Computed values

At the GGA-PBE level, rhombohedral SnSi$_{4}$C$_{5}$ in R3m, #160 (+0.5% (0001) biaxial strain) shows a lattice constant a of 3.209 Å, a lattice constant c of 39.38 Å, a density of 4.128 g/cm³, a mean distance to the nearest neighbour of 1.914 Å, a shortest distance from Si to its first shell of neighbours of 1.853 Å and a longest distance from Si to its first shell of neighbours of 1.954 Å.
According to GGA-PBEsol, orthorhombic CdHgZnSe$_{3}$ in Imm2, #44 (under uniaxial strain of -0.75% in the [100] direction) has a lattice constant a of 4.157 Å, a lattice constant b of 4.193 Å, a lattice constant c of 18.08 Å, a density of 6.484 g/cm³, a mean distance to the nearest neighbour of 2.545 Å and a shortest distance from Cd to its first shell of neighbours of 2.615 Å.
According to GGA-PBE, Na2Pb2Cl3I3 in P-4m2 (at 2 GPa) has a lattice constant a of 5.542 Å, a density of 4.065 g/cm³, a mean distance to the nearest neighbour of 3.062 Å, a shortest distance from I to its first shell of neighbours of 3.024 Å, a longest distance from I to its first shell of neighbours of 3.919 Å and a change in volume of -9.385 %.
At the GGA-PBE level, tetragonal NaLiB$_{2}$O$_{4}$ in I$\bar{4}$, #82 (pressurized to 4.5 GPa) shows a lattice constant a of 4.443 Å, a lattice constant c of 19.19 Å, a density of 3.039 g/cm³, a mean distance to the nearest neighbour of 1.644 Å, a shortest distance from Na to its first shell of neighbours of 2.160 Å and a longest distance from Na to its first shell of neighbours of 2.183 Å.